PBE0-D3(BJ)//ωB97X-D3(BJ) gives the gas-phase conversion of TaF5 to Ta(CH3CH2O)F4 via protonolysis by CH3CH2OH with release of HF (remark: the same calculation in ωB97M-V missed its lab check on transition metals' reaction enthalpies) a ΔH of reaction at 298 K of 3.0 kJ mol⁻¹.
CCSD(T)//ωB97X-D3(BJ) gives the gas-phase ligand exchange SiH(CH2CH3)2(CH3) + Zn(C2H5)2 → SiH(CH2CH3)3 + Zn(C2H5)(CH3) (remark: not checked against measurements) a ΔH of reaction at 298 K of -8.2 kJ mol⁻¹.
PW6B95-D3(BJ)//ωB97X-D3(BJ) predicts that the gas-phase oxidative addition IrH(PF3)3 + HI → IrH2I(PF3)3 (remark: the same calculation in ωB97M-V missed its lab check on transition metals' reaction enthalpies) has a ΔH of reaction at 298 K of -153.9 kJ mol⁻¹.
ωB97M-V//ωB97X-D3(BJ) gives oxygen atom transfer between Pt(PF3)3 and N2O to give PtO(PF3)3 and N2 in the gas phase (remark: this method missed its lab check on transition metals' reaction enthalpies; a species has a lower, rearranged form; strong spin-orbit coupling is left out; a species is a high-lying triplet, not what would really form) a ΔH of reaction at 298 K of 70.6 kJ mol⁻¹, a reaction Gibbs energy ΔrG at 100 °C and 1 bar of 62.0 kJ mol⁻¹, a reaction Gibbs energy ΔrG at 200 °C and 1 bar of 59.7 kJ mol⁻¹, a reaction Gibbs energy ΔrG at 300 °C and 1 bar of 57.4 kJ mol⁻¹ and a reaction Gibbs energy ΔrG at 400 °C and 1 bar of 54.9 kJ mol⁻¹.
PW6B95-D3(BJ)//ωB97X-D3(BJ) gives the gas-phase ligand scrambling Al(CH3)F2 + Al(CH3)3 → 2 Al(CH3)2F (remark: not checked against measurements) a ΔH of reaction at 298 K of -14.1 kJ mol⁻¹.
r2SCAN-D4//ωB97X-D3(BJ) predicts that the gas-phase ligand exchange Rh(Me-amd)(CO)2 + Al(CH3)3 → Rh(CH3)(CO)2 + Al(Me-amd)(CH3)2 (Me-amd: N,N'-dimethylacetamidinate) (remark: not checked against measurements) has a ΔH of reaction at 298 K of -1.9 kJ mol⁻¹.
PBE0-D3(BJ)//ωB97X-D3(BJ) predicts that the gas-phase abstraction Hf(CH3O)4 + Br → Hf(CH3O)3(HCHO) + HBr (remark: the same calculation in ωB97M-V missed its lab check on transition metals' reaction enthalpies) has a ΔH of reaction at 298 K of 20.4 kJ mol⁻¹.
r2SCAN-D4//ωB97X-D3(BJ) gives the gas-phase protolysis NiCp2 + CH3SH → Ni(CH3S)Cp + CpH (remark: the same calculation in ωB97M-V missed its lab check on transition metals' reaction enthalpies) a ΔH of reaction at 298 K of 62.3 kJ mol⁻¹.